Calculated properties

Zn2Al5 [C2/m] (-3% biaxial strain in the (001) plane) was studied in MACE-MPA-0 (machine-learned potential), where its total energy per atom referenced to zero strain equals 8.863 meV atom⁻¹ and its average in-plane stress (σ_xx + σ_yy)/2 (tensile > 0) equals -3.095 GPa.

HfTaN2 [#38] (+1% uniaxial strain along [001]) was studied in PET-OMat-S (machine-learned potential), where its total energy per atom referenced to zero strain equals 1.504 meV atom⁻¹ and its σ_uniaxial (tensile > 0) equals 4.310 GPa.

ordered MnP0.5As0.5 [#26] (+1.5% biaxial strain in the (001) plane, other dimensions held) was studied in GGA-PBE (remark: doubtful), where its total energy per atom referenced to zero strain equals 5.593 meV atom⁻¹.

Within PET-MAD-S 1.6 (machine-learned potential), ordered Hf0.5Zr0.5O2 [#7] (-0.5% uniaxial strain along [001]) is found to have a total energy per atom referenced to zero strain of 0.263 meV atom⁻¹ and a σ_uniaxial (tensile > 0) of -1.539 GPa.

Within PET-OMat-S (machine-learned potential), Ti3SiO8 [P2/m] (-2.4% biaxial strain in the (001) plane) is found to have a total energy per atom referenced to zero strain of 12.76 meV atom⁻¹ and an average in-plane stress (σ_xx + σ_yy)/2 (tensile > 0) of -8.471 GPa.

Within GFN1-xTB (tight binding), Pb4SSeTe2 [C2/m] (-1.5% uniaxial strain along [100]) is found to have a total energy per atom referenced to zero strain of 0.938 meV atom⁻¹ and a σ_uniaxial (tensile > 0) of -0.713 GPa.

A freestanding sheet of hafnium(IV) sulfide (+4% uniaxial strain along a shortest lattice vector) was studied in GGA-PBE, where its total energy per atom referenced to zero strain equals 13.38 meV atom⁻¹ and its uniaxial stress (tension positive) equals 2.777 N/m.

Within GGA-PBEsol, B2 TiRu [#221] (+3% uniaxial strain along [001]) (remark: doubtful) is found to have a total energy per atom referenced to zero strain of 13.08 meV atom⁻¹.

ordered SnS1.25Se0.75 [#8] (+3% uniaxial strain along [010], other dimensions held) was studied in PET-OMAD-S+D3(BJ) (machine-learned potential), where its total energy per atom referenced to zero strain equals 6.875 meV atom⁻¹ and its σ_uniaxial (tensile > 0) equals 3.243 GPa.

ordered Mg0.25Zn0.75O [#156] (+2% uniaxial strain along [0001]) was studied in PET-MAD-S 1.6 (machine-learned potential), where its total energy per atom referenced to zero strain equals 2.106 meV atom⁻¹ and its σ_uniaxial (tensile > 0) equals 2.924 GPa.

La3FeAl2O9 [#123] (+2% biaxial strain in the (110) plane) was studied in SevenNet-0 (machine-learned potential), where its total energy per atom referenced to zero strain equals 9.561 meV atom⁻¹ and its average in-plane stress (σ_xx + σ_yy)/2 (tensile > 0) equals 6.529 GPa.

A freestanding sheet of lead monoselenide (+2% biaxial strain in its plane) was studied in GFN1-xTB (tight binding), where its total energy per atom referenced to zero strain equals 10.52 meV atom⁻¹ and its avg. in-plane σ_2D (tension > 0) equals 1.935 N/m.